{"formula": "La/Nb co-substituted Pca2₁ Hf₀.₅Zr₀.₅O₂ (La on 12.5% of cation sites, Nb on 12.5% of cation sites)", "case": "zero stress, single Hf₁₂Zr₁₂La₄Nb₄O₆₄ SQS, single domain, axis 1 ∥ long axis, axis 3 ∥ P (fluorite reference)", "xc": "r²SCAN+rVV10", "remark": "not checked against measurements; linear only in small strains", "C11 [GPa]": 219, "C22 [GPa]": 340, "C33 [GPa]": 279, "C23 [GPa]": 102, "C13 [GPa]": 41, "C12 [GPa]": 89}
{"formula": "3C-SiC (F-43m) with As on 0.926% of the C sites (4.5×10²⁰ cm⁻³)", "case": "periodic array of neutral dopants, at the undoped r2SCAN lattice, no spin-orbit coupling", "xc": "r2SCAN", "remark": "not checked against measurements", "dopant scattering strength for electrons 0.00 eV from the band edge at scattering vector 1.44 Å⁻¹, as rms matrix element times cell volume [eV Å³]": 100}